DFT results

Within SevenNet-0 (machine-learned potential), an Al atom occupying a Mg lattice site in IrRuTaMg in F-43m, No. 216 (site fraction 1/8) is found to have a substitution energy E_sub of -1.13 eV.